{"compound": "rhombohedral AuScS₂", "space_group": "R3̄m, no. 166", "method": "r2SCAN+rVV10", "formation energy [eV/atom]": -1.37}
{"compound": "Rb2CuRhBr6", "space_group": "I4/m", "method": "r2SCAN+rVV10", "formation energy [eV/atom]": -1.08}
{"compound": "tetragonal IrBe₂", "space_group": "P4/nmm, no. 129", "method": "DFT (PBEsol)", "formation energy [eV/atom]": -0.38}
{"compound": "monoclinic Li₂MgZrS₄", "space_group": "C2/m, no. 12", "method": "DFT (r2SCAN)", "formation energy [eV/atom]": -1.69}
{"compound": "LuSn2", "space_group": "Cmcm", "method": "r2SCAN+rVV10", "formation energy [eV/atom]": -0.56}
{"compound": "orthorhombic LaHfNS₂", "space_group": "Pnma, no. 62", "method": "DFT (r2SCAN)", "formation energy [eV/atom]": -2.01}
{"compound": "cubic LiTi₂Co", "space_group": "Fm3̄m, no. 225", "method": "DFT (r2SCAN)", "formation energy [eV/atom]": 0.01}
{"compound": "orthorhombic Mn₈Al₃B₆", "space_group": "Cmmm, no. 65", "system": "no spin", "method": "DFT (r2SCAN)", "formation energy [eV/atom]": -0.16}